DFT results

r²SCAN+rVV10 run on Y3InO (P-1, No. 2) finished: electronic density of states at the Fermi level N(EF) = 0.33 per eV per atom, bare linear specific-heat coefficient γb = 3.90 mJ/(mol K²)
r2SCAN run on Rh6Ir2Zn (C2/m, No. 12) finished: electric field gradient Vzz at Ir = -5.21 ×10²¹ V/m², iridium electric field gradient (EFG) asymmetry parameter = 0.42, unsigned quadrupole coupling constant (QCC) of Ir = 103 MHz, highest Ir NQR frequency = 52.9 MHz
HSE06 + spin-orbit coupling run on NaAsS2 (P21/c) finished: σ/τ at zero doping and T = 900 K = 3.1e-05 ×10¹⁸ per Ω m s
r2SCAN run on Cs2AgAu (Amm2) finished: electric field gradient Vzz at Au = 20.2 ×10²¹ V/m², gold electric field gradient (EFG) asymmetry parameter = 0.95, unsigned quadrupole coupling constant (QCC) of Au = 268 MHz, highest Au NQR frequency = 153 MHz
r2SCAN run on Ti6Co7Ga16 (I4/mmm, No. 139) finished: K/G = 1.96
HSE06 run on K4NaCe3O8 (R-3m, No. 166) finished: theoretical band gap = 0.43 eV
r²SCAN+rVV10 run on Rb3Ge2H4 (C2/c) finished: average volume per atom = 28.7 Å3/atom
r²SCAN + spin-orbit coupling run on FeCo5 (P4/mmm) finished: orbital magnetic moment of iron with spins along c = 0.056 μ_B, orbital moment μL of Fe for spins parallel to the a axis = 0.060 μ_B
r2SCAN run on Mn2Ru(CN)6 (P-31m, No. 162), at 300 K finished: four-phonon percentage of the total scattering rate of heat-carrying phonons = 10, coherences' conductivity κC as a percentage of total lattice thermal conductivity = 8
HSE06 run on Sm3TlC (Pm-3m, No. 221), positive charge carriers (holes) finished: 300 K Seebeck coefficient when doped to 1e+18 carriers per cubic centimeter = -5 uV/K, 300 K Seebeck coefficient when doped to 1e+19 carriers per cubic centimeter = 3 uV/K, 300 K Seebeck coefficient when doped to 1e+20 carriers per cubic centimeter = 74 uV/K, 300 K Seebeck coefficient when doped to 1e+21 carriers per cubic centimeter = 59 uV/K
HSE06 + spin-orbit coupling run on SrYAgTe2Se (Cmcm, No. 63) finished: intrinsic Seebeck coefficient at 600 K with DOS scattering = -48 uV/K
HSE06 + spin-orbit coupling run on SrSnP (P4/nmm), electrons finished: 300 K Seebeck coefficient when doped to 1e+21 carriers per cubic centimeter = -1 uV/K
r²SCAN+rVV10 with HSE06 band edges run on tetragonal BAsO4 (100)/tetragonal CdSiAs2 (110) junction finished: valence band offset of the film with respect to the substrate = -4.02 eV, conduction band offset of the film with respect to the substrate = 1.27 eV
r²SCAN+rVV10 with HSE06 band edges run on L21 Co2FeAl (111) contact on rhombohedral Ge4As2Te7 (0001) (remark: this method failed a lab check: a barrier's change between two metals on one substrate) finished: φBn = -0.08 eV
HSE06 + spin-orbit coupling run on LuN (Fm-3m, No. 225), n-type carriers finished: maximum power factor divided by relaxation time at 300 K = 8.8 ×10¹⁰ W/(m K² s), maximum power factor divided by relaxation time at 600 K = 24 ×10¹⁰ W/(m K² s), maximum power factor divided by relaxation time at 900 K = 43 ×10¹⁰ W/(m K² s)
r²SCAN + spin-orbit coupling run on YIrGe2 (Immm, No. 71) (remark: The undoped crystal's own electrons and holes change the coefficient by 10 μV/K or more up to 10²¹ per cm³ at 300 K, up to 10²¹ at 600 K and up to 10²¹ at 900 K, and the second set's often at heavier doping and lower temperature too. Those values, of which some even have their sign reversed, hang on the overlap, and on giving electrons and holes the same relaxation time. HSE06 gives these bands no gap) finished: Seebeck coefficient Sc of the undoped material at 600 K = -16 uV/K, Seebeck coefficient Sc of the undoped material at 900 K = -19 uV/K
r²SCAN+rVV10 run on K2Li2USe4 (C2/m, No. 12) finished: electric field gradient Vzz at K = -0.51 ×10²¹ V/m², potassium electric field gradient (EFG) asymmetry parameter = 0.24, electric field gradient Vzz at Li = -0.029 ×10²¹ V/m², lithium electric field gradient (EFG) asymmetry parameter = 0.41
HSE06 run on Cs2RbMnH6 (I4/mmm, No. 139) finished: theoretical band gap = 0.80 eV
r²SCAN with HSE06 band edges run on In3AlN4 (Cm), Fe on In's site, site 2a at 0 0 0 finished: double donor level (+1/+2) above Ev = 0.28 eV
r2SCAN run on LaV3O9 (C222_1, No. 20) finished: r.m.s. amplitude of vibration of lanthanum parallel to the a axis at 298 K = 0.084 Å, b-axis RMS displacement of La at 298 K = 0.094 Å, 298 K rms displacement ⟨u_c²⟩^(1/2) of lanthanum atoms = 0.101 Å, r.m.s. amplitude of vibration of vanadium parallel to the a axis at 298 K = 0.100 Å, b-axis RMS displacement of V at 298 K = 0.118 Å, 298 K rms displacement ⟨u_c²⟩^(1/2) of vanadium atoms = 0.119 Å
HSE06 run on galena (PbS) (Fm-3m, No. 225), sulfur monovacancy (remark: further charges may be stable) finished: transition level (0/+2) above Ev = 0.72 eV, transition level (0/+2) below Ec = 0.08 eV
r2SCAN run on LiPb(CO3)2 (R-3, No. 148) finished: average volume per atom = 11.0 Å3/atom
r²SCAN + spin-orbit coupling run on MnNiGe (P-62m, No. 189) finished: orbital magnetic moment of manganese with spins along c = 0.014 μ_B, orbital moment μL of Mn for spins parallel to the a axis = 0.014 μ_B
r²SCAN+U run on CaY3Ti4O12 (P1, No. 1) finished: electron effective mass at 4° from [110] = 2.6 m_0, electron effective mass at 12° from [1−10] = 9.0 m_0, electron mass 10° off the ab-plane normal = 20 m_0
r2SCAN run on PtZn8Ga2 (C2/m, No. 12) finished: electric field gradient Vzz at Pt = 6.04 ×10²¹ V/m², platinum electric field gradient (EFG) asymmetry parameter = 0.70
r²SCAN+U+rVV10 run on MnAuBr4 (P-1, No. 2) finished: ⟨V_Bader⟩(Mn) = 12.1 Å3, ⟨V_Bader⟩(Au) = 22.2 Å3, ⟨V_Bader⟩(Br) = 33.4 Å3
r²SCAN + spin-orbit coupling run on ScHf5Fe4 (P4/mmm, No. 123) finished: orbital magnetic moment of scandium with spins along c = 0.011 μ_B, orbital moment μL of Sc for spins parallel to the a axis = -0.051 μ_B
r²SCAN + spin-orbit coupling run on FePtCu2 (Pmm2, No. 25) finished: magnetic anisotropy constant K = 1.02 MJ/m³, magnetocrystalline energy = 0.33 meV per magnetic atom
r²SCAN+rVV10 with HSE06 band edges run on rhombohedral BaTiO3 (11-20)/orthorhombic KCuO2 (110) junction finished: valence band offset of the film with respect to the substrate = 0.05 eV, conduction band offset of the film with respect to the substrate = 0.78 eV
r²SCAN + spin-orbit coupling run on MnFeAl (P4/nmm, No. 129) finished: orbital magnetic moment of manganese with spins along c = 0.009 μ_B, orbital magnetic moment of iron with spins along c = 0.056 μ_B, orbital magnetic moment of aluminum with spins along c = -0.001 μ_B, orbital moment μL of Mn for spins parallel to the a axis = 0.017 μ_B, orbital moment μL of Fe for spins parallel to the a axis = 0.057 μ_B, orbital moment μL of Al for spins parallel to the a axis = -0.002 μ_B
r²SCAN with HSE06 band edges run on KNaNdTaO5 (P4/nmm, No. 129), tungsten dopant on a tantalum site finished: E_ZPL (hole capture, initial charge 0) = 3.98 eV
HSE06 run on glassy Si–N–O (36.4 at.% Si, 18.2 at.% N and 45.5 at.% O), carbon dopant on a nitrogen site, mean over sites (remark: this method failed its lab check in oxides; a learned potential made the glass; HSE06 spreads holes too much in silica; only 2 of 6 sites gave a value) finished: effective U for charge state +1 = 0.36 eV